DFT-PBEsol run on Ge11Si3 in P1, triclinic finished: calculated widest gap near the Fermi level = 0.323 eV, calculated gap between filled and empty levels = 0.323 eV
DFT-PBE run on SnGeSTe in R3m, Sb substituting for Sn, 1 in 7 finished: calculated widest gap near the Fermi level = 0.379 eV, calculated gap between filled and empty levels = 0.000 eV
DFT (LDA) run on NiPd3GeSi3 in Pm, monoclinic (remark: doubtful: it includes the strain energy of another functional's geometry) finished: energy of mixing from Ni4GeSi3 and Pd4GeSi3 in the Pm structure = 20.19 meV/atom
DFT (LDA) run on LiGaTe2 in R3m, neutral Te vacancy (next to 3 Ga and 1 Li), 28-atom cell finished: density of states within about 0.4 eV of the Fermi level = 0.258 states/eV per atom
HSE06@PBE run on beta-SiC(110) slab, 13.9 Å film, hydrogen-capped finished: calculated smallest direct gap = 2.681 eV [experiment: bulk SiC (3C, F-43m): smallest direct gap 5.8 eV (X5v-X1c critical point transition, assigned with band calculation, reflectivity)]
r2SCAN+rVV10 run on La2PtAu in Amm2 finished: density of states within about 0.4 eV of the Fermi level = 0.742 states/eV per atom
DFT (LDA) run on In2AlP2As(11-20) slab in P3m1, trigonal, 6.2 Å film finished: ionization potential = 5.5 eV
DFT-PBE run on GaInAsSb(11-20) slab in R3m, rhombohedral, 6.6 Å film finished: surface energy = 0.4 J/m²
HSE06@PBE run on NaLiNb2Br12 in Pc, monoclinic, 2D form, 1 layer finished: ionization potential = 7.4 eV
DFT-PBEsol run on Al2PAs(11-20) slab in R3m, rhombohedral, 7.9 Å film finished: calculated smallest direct gap = 1.512 eV
TPSS run on Sn3SeTe2(010) slab in C2/m, monoclinic, 13.1 Å film finished: electron affinity = 3.9 eV
DFT-PBEsol run on TiTaGe2Si2(110) slab in F222, orthorhombic, 8.5 Å film finished: mean distance to the nearest neighbour = 2.537 Å, distance between the film's outermost nuclei = 7.662 Å, shortest distance between two atoms = 2.492 Å
DFT (LDA) run on MoB4 in Immm finished: density of states within about 0.2 eV of the Fermi level = 0.084 states/eV per atom
DFT-PBE run on TaNbN2(11-20) slab in P-6m2, hexagonal, 7.4 Å film finished: mean distance to the nearest neighbour = 2.147 Å, distance between the film's outermost nuclei = 5.739 Å, shortest distance between two atoms = 2.049 Å
DFT-PBE run on Al3In in I4/mmm, (100) surface, 8.4 Å film finished: density of states within about 0.2 eV of the Fermi level = 0.465 states/eV per atom
DFT-PBEsol run on delta-WN, O incorporated on the N sublattice (O_N), under +0.8% of biaxial strain in the (0001) plane, 25% O finished: density of states within about 0.4 eV of the Fermi level = 0.472 states/eV per atom
DFT-r2SCAN run on pyrite-type PdAs2, Pt incorporated on the Pd sublattice (Pt_Pd), 1 in 8 finished: density of states within about 0.4 eV of the Fermi level = 0.192 states/eV per atom
DFT (LDA) run on SnSiGe2 in R3m, rhombohedral, neutral O interstitial (O_i), 32-atom cell, from the pure elements (remark: doubtful: it includes the strain energy of another functional's geometry) finished: formation energy = -2.9 eV
MACE-MPA-0 (machine-learned potential) run on V3B2 in P4/mbm, tetragonal, Ti incorporated on the vanadium sublattice (Ti_V) (6-fold site), 1 in 18 finished: substitution energy = 0.0 eV
DFT-r2SCAN run on Ba2SrTi3O9 in Pm, monoclinic, neutral Ba vacancy (V_Ba) (site 1 of 2), 30-atom cell, from the pure elements finished: formation energy = 9.7 eV
DFT-PBEsol run on IrO2 in P4_2/mnm, tetragonal, Fe incorporated on the Ir sublattice (Fe_Ir), 1 in 8 (remark: doubtful) finished: substitution energy = -1.4 eV
DFT-PBE run on ZrSiO4, (001) slab, about 13 Å thick, with Se for the outermost O finished: electron affinity = 4.2 eV
revPBE run on Zr2CS MAX phase(11-20) slab in P6_3/mmc, hexagonal, 6.8 Å film finished: density of states within about 0.2 eV of the Fermi level = 0.519 states/eV per atom
optB88-vdW run on SrCo2As2(101) slab in I4/mmm, tetragonal, 11.1 Å film (remark: doubtful: it includes the strain energy of another functional's geometry) finished: surface energy = 1.2 J/m²
DFT-PBE run on hexagonal CsMgCl3(11-20) slab, 14.9 Å film finished: mean distance to the nearest neighbour = 2.712 Å, distance between the film's outermost nuclei = 14.37 Å, shortest distance between two atoms = 2.449 Å
DFT (LDA) run on Na2SiO3 in Cmc21, neutral Na vacancy, 36-atom cell, from the pure elements (remark: doubtful: it includes the strain energy of another functional's geometry) finished: formation energy = 4.6 eV
DFT-PBEsol run on AuAgIn(11-20) slab in R3m, rhombohedral, 4.7 Å film (remark: doubtful: the k-mesh, or the interpolation on it, may be too coarse) finished: density of states within about 0.2 eV of the Fermi level = 0.448 states/eV per atom
PET-MAD-S 1.6 (machine-learned potential) run on ZnCd3Se2STe in Pm, monoclinic finished: formation energy = -0.7 eV per atom
PBEsol+D3 run on CuPt-ordered InGaAs2 in R3m, (11-20) surface, 8.4 Å film finished: electron affinity = 4.1 eV
DFT (LDA) run on PdCoO2 delafossite, Fe incorporated on the Co sublattice (Fe_Co), 25% Fe finished: lattice constant a = 2.790 Å, lattice constant c = 17.53 Å, mean distance from the doped site to its 6 nearest neighbours = 1.875 Å, change in volume per atom = 0.421 %
DFT-PBEsol run on Hf2TiC3(001) slab in Immm, orthorhombic, 9.6 Å film finished: work function = 3.3 eV
HSE06@PBE run on InGaZnO4 in R3m, neutral O vacancy (next to 1 Ga and 3 In), 28-atom cell (remark: doubtful) finished: calculated widest gap near the Fermi level = 1.623 eV [experiment: undoped InGaZnO4 (R-3m): band gap 3.5 eV (single crystal)]